First-principles data

| compound | space group | functional | calculated VBM–CBM gap [eV] |
|---|---|---|---|
| Cd2 K2 Pb1 Te4 | C2/m, No. 12 | B1WC | 1.83 |